Simulation summary

Ti4In, (010) film, about 8 Å thick ({001} on the underlying tetragonal axes), with Tl for the outermost In; DFT-r2SCAN (remark: doubtful); vacuum work function 3.98 eV
BaIr$_4$Ge$_6$(001) (I$\bar{4}$2m, #121), 9.0 Å film; r2SCAN-L; vacuum work function 3.97 eV
In$_8$Se, (100)-cut slab, about 11 Å thick, with Ga for the outermost In; DFT-r2SCAN; vacuum work function 4.08 eV
Y$_2$C (diyttrium carbide), (11$\bar{2}$0)-cut slab, about 7 Å thick, with La for the outermost Y; DFT-PBEsol; vacuum work function 2.39 eV
LiSr$_2$RuO$_6$(100) (I4/m, #87), 10.9 Å film; DFT-PBEsol; vacuum work function 5.82 eV
AgCu$_2$Sn$_4$(10$\bar{1}$1) (R$\bar{3}$m, #166), 3.7 Å film; DFT-HSE06; vacuum work function 4.27 eV
Pd$_2$AuZn(110) (Fm$\bar{3}$m, #225), 6.6 Å film; DFT-r2SCAN; vacuum work function 4.95 eV
Ge2Si2C (Imm2), (100) surface, 7.1 Å film; DFT-PBEsol (remark: doubtful: the cells may differ in a second way, such as a distortion that only some of them made, so their differences needn't come from the stated change); vacuum work function 4.42 eV
Nb$_5$V(010) (C2/m, #12), 20.4 Å film; HSE12s; vacuum work function 4.66 eV
Sc$_3$Zn$_2$Ga(110) (P4/mmm, #123), 7.0 Å film; DFT-PBEsol; vacuum work function 3.99 eV
CaAuZn$_2$, (010)-cut slab, about 10 Å thick (on the ordered crystal's own axes), with Li for the outermost Ca; DFT-r2SCAN; vacuum work function 3.70 eV
La$_5$Ag$_4$(010) (C2/m, #12), 6.0 Å film; DFT-PBEsol; vacuum work function 3.11 eV
KAgF$_3$ (potassium trifluoroargentate(II)) (Pnma, #62), (100) facet, 6.2 Å film; AM05; vacuum work function 6.19 eV
RuPt3, (110) film, about 10 Å thick ({100} on the underlying cubic axes), with Pd for the outermost Pt; DFT-r2SCAN (remark: doubtful); vacuum work function 4.87 eV
Mn$_2$ZrGe$_2$, (100)-cut slab, about 8 Å thick (on the ordered crystal's own axes), with Ni for the outermost Mn; AM05; vacuum work function 3.95 eV
Ca$_6$AuAg(100) (I4/mmm, #139), 5.2 Å film; DFT-r2SCAN; vacuum work function 2.67 eV
ZrNbW$_2$N$_4$(11$\bar{2}$0) (P$\bar{6}$m2, #187), 7.3 Å film; DFT-PBEsol; vacuum work function 4.10 eV
MoIr$_3$(10$\bar{1}$0) (P6$_3$/mmc, #194), 4.7 Å film; DFT (LDA); vacuum work function 4.87 eV
Te (tellurium) (Pm$\bar{3}$m, #221), (001) facet, 13.0 Å film; DFT-r2SCAN; vacuum work function 4.92 eV [experiment: Te (A8, P3121): work function 4.73 eV (thermionic)]
YMnSiN, (100)-cut slab, about 7 Å thick (on the ordered crystal's own axes), with Fe for the outermost Mn; DFT-PBEsol; vacuum work function 3.84 eV
AgCu$_4$(100) (P4/nmm, #129), 10.8 Å film; DFT-PBEsol; vacuum work function 4.49 eV
Ti$_2$Pt$_2$In, (100)-cut slab, about 7 Å thick (on the ordered crystal's own axes), with Au for the outermost Pt; HSEsol; vacuum work function 4.56 eV
Ir$_2$Zn$_2$B(100) (P4/mbm, #127), 11.3 Å film; r2SCAN+SOC; vacuum work function 4.33 eV
TiPtCuAl(110) (F$\bar{4}$3m, #216), 6.5 Å film; DFT-HSE06; vacuum work function 4.45 eV